DFT results

trigonal CdHgMgS3 (space group P3m1, No. 156) by PBEsol → volume per atom 24.3 Å^3/atom